K$_2$Hf$_2$BrCl$_5$ (space group Amm2, No. 38) | r2SCAN | volume: 26.7 Å³ per atom
Cd$_4$ZnSSe$_4$ (11-20) surface (space group R3m, No. 160), 4.2 Å thick layer | HISS (remark: doubtful: it includes the strain energy of another functional's geometry) | surface energy: 0.29 J/m²
YZrZn2 (space group P4/mmm) | r2SCAN | formation energy: -0.33 eV per atom
CeIr$_2$Ge$_2$ (100) surface (space group P4/nmm, No. 129), 8.4 Å thick layer | SevenNet-l3i5 (machine-learned potential) | surface energy: 1.11 J/m²
GaAlAsSb (space group P3m1, No. 156), $\mathrm{Al_{As}}$[0], calculated in a cell of 36 atoms | PBEsol (remark: doubtful: the moment doesn't fit the electron count, so bands are partly filled on this k-mesh) | net spin moment of the cell: 0.748 μB | largest spin moment on one atom: 0.052 μB
AuCuF$_6$ (space group R-3, No. 148) | PBEsol (remark: doubtful: the gap is so narrow that the bands may be crossed or inverted) | computed band gap: 0.11 eV
BaAl$_2$S$_2$Se$_2$ (space group Cccm, No. 66), $\mathrm{Li_{i}}$[0], calculated in a cell of 42 atoms | r2SCAN | net spin moment of the cell: 1 μB | largest spin moment on one atom: 0.098 μB
Fe$_3$Sn, (10-10)-oriented slab, around 9 Å in thickness | HSE06 | computed band gap: 0.00 eV